With HSE06 ΔSCF on r2SCAN+rVV10 geometries, we obtain for a Hf atom (in C9H17HfN2O3; bonded to 2 N and 5 C, and to 2 O of the surface) of the adsorbed product of the step O-Hf(C5H5)(NMe2)2* + O3 → O-Hf(C5H5)(NMe2)(NMeCH2-OOOH)* (earlier: HfCp(NMe2)3 binds at O-H and loses NMe2 as HNMe2) on hydroxylated (-111) face of monoclinic-phase HfO₂ bearing 2.3 terminal and 2.3 bridging OH groups per square nanometer (coverage 0.76 per nm²) (remark: its lab check passed, but had no case like this; its calibration, in a metal, may not carry over; the product may have lower forms; less sure for a transition metal in a compound) a Hf 4f7/2 core ionization energy (relative to the vacuum level of the surface with no adsorbate, calibrated using one experimental peak) of 21.16 eV.